Computed values

Task: estimate the r²SCAN with HSE06 band edges result for the Sb/AlP(110) interface (remark: this method failed a lab check: a barrier's change between two contacts on one III–V crystal; this method failed a lab check: a barrier's change between two nitrides or other such compounds on Si or Ge).
Answer: electron barrier 0.70 eV and hole barrier 1.56 eV

Q: What does r²SCAN+rVV10 with HSE06 band edges give for ScAl3N4(010) [wurtzite (11-20)] covered by Co3O4(111)?
A: The valence offset (film less substrate) is 0.21 eV and the conduction offset (film less substrate) is -1.63 eV.